Calculated properties

monoclinic Sb4Se3Te3 in C2/m, No. 12 by PBE (remark: doubtful: the gap is so narrow that the bands may be inverted) → electron effective mass 0.11 m_0
monoclinic Sn2Ge2SSe3 in Pm, No. 6, 2D sheet, 1-layer by rev-vdW-DF2 → electron effective mass 0.21 m_0
3R-MoS2 in R3m, sheet, 3 layers by r2SCAN+D3(BJ) → electron effective mass 0.44 m_0
AgAlCl4 in C2/m, sheet, 2 layers by LDA → electron effective mass 0.38 m_0
monoclinic Bi2InSbTeSe5 in Cm, No. 8 by PBE+D3(BJ) → electron effective mass 0.25 m_0
CdI2-type MgI2 by PBE+D3(BJ) → electron effective mass 0.46 m_0
ZrSSe in P3m1, sheet, 5 layers by PBE+D3(BJ) → electron effective mass 0.43 m_0
rhombohedral Li2TaNbO6 in R-3, No. 148 by PBE → electron effective mass 0.63 m_0
orthorhombic VSn3O8 in Immm, No. 71 by LAK → electron effective mass 2.89 m_0
orthorhombic Sn2SSe in Amm2, No. 38, 2D sheet, 2 monolayers by rev-vdW-DF2 → electron effective mass 0.11 m_0
monoclinic HfPtS2Se2 in Pm, No. 6 by LDA → electron effective mass 0.39 m_0
Bi4Sb2TeS8, sheet by PBEsol → electron effective mass 0.14 m_0
Cd2Zn2Te3Se in Fmm2 by PBE+D3 → electron effective mass 0.06 m_0
tetragonal AlAsO4 in I-4, No. 82 by LDA → electron effective mass 0.62 m_0
cubic BaSrZnTeO6 in F-43m, No. 216 by revTPSS → electron effective mass 0.21 m_0
monoclinic Ag3In2BiO6 in C2/m, No. 12 by revPBE+D3(BJ) → electron effective mass 0.94 m_0